Calculated properties

Compound	System	Functional	Remark	Result
α-cristobalite SiO$_2$(101) slab with 4.9 single Si–OH groups per square nanometer of surface	reaction Si-O-H* + SiH3(NiPr2) → Si-O-SiH3* + HNiPr2 (next cycle's ligand exchange; following O-H* + SiCl4 → O-SiCl3* + HCl and then O-SiCl3* + H2O → O-SiCl2(OH)* + HCl and then O-SiCl2(OH)* + H2O → O-SiCl(OH)2* + HCl and then O-SiCl(OH)2* + H2O → O-Si(OH)3* + HCl; the grafted Si is bonded to one O of the surface), 1.63 nm² cell	r2SCAN+rVV10	the saddle covers only part of the step; charges from the smooth valence density	q$_{Bader}$(reacting Si) at the TS 2.69 e; q$_{Bader}$(reacting N) at the TS -1.39 e
β-Si$_3$N$_4$(0001) with a mixed termination of 6.0 NH and 6.0 F per nm²	etch step (*N)2SiF2 + CF4(g) → (*N)SiF3 + *N(CF3) (CF4 breaking the Si-N back bond; once the site has reacted with 1 HF; the site also has a dative bond to *NH2), 1.50 nm² cell	r2SCAN+rVV10	charges from the smooth valence density	net Bader charge on the Si atom involved in the reaction at the transition state 3.22 e; net Bader charge on the N atom involved in the reaction at the transition state -2.06 e; net Bader charge on the C atom involved in the reaction at the transition state 2.37 e; net Bader charge on the F atom involved in the reaction at the transition state -0.77 e
otherwise H-covered 4H-SiC(000-1) with bilayer steps	reaction BH2* → BH* + H* (decomposition of an adsorbed fragment; the group's H moves to a surface Si atom that is two bonds from its site) at two neighbouring atoms of a step's edge (Si-BH2 and bare Si), 2.62 nm² cell	r2SCAN+rVV10	-	net Bader charge of the reacting Si atom at the saddle point 2.84 e; net Bader charge of the reacting B atom at the saddle point 0.00 e; net Bader charge of the reacting H atom at the saddle point -0.65 e